Computed values

Calculations on ClV⁺ in 3C-SiC with side Sn and back Ge at (+0.3, +2, −2)% strain with our DFT code (PBE, 216 sites) yield a zero-field splitting parameter D of 859.3 MHz, an a_iso(¹³C) at C1 of 80.0 MHz and a dipolar coupling constant b for ¹³C on site C1 of 19.9 MHz.
Calculations on NV⁻ in diamond at (−1, −1, +0.5)% strain with VASP (PBE) yield a zero-field splitting parameter D of 3162 MHz and a dipolar coupling constant b for ¹³C on site C1 of 26.6 MHz.